[r2SCAN] Mn7SnN2 in P4/mmm: D(EF) = 0.47 per eV per atom
[r2SCAN] V4CoAuC2 in P-6m2: D(EF) = 0.70 per eV per atom